* Ga$_2$O$_3$ with an amorphous structure, Ga atom (bonded to 4 O; 2.59 Å from the defect) at an O vacancy (charge 0; the missing O was bonded to 3 Ga; nearest metals Ga at 1.1 Å, Ga at 1.7 Å, Ga at 2.6 Å, Ga at 3.1 Å and Ga at 3.5 Å): DFT (r2SCAN) (remark: such values missed their lab check; a learned potential made the glass) nuclear quadrupole coupling constant C_Q of ⁷¹Ga 30.6 MHz, quadrupolar asymmetry parameter η$_Q$ 0.64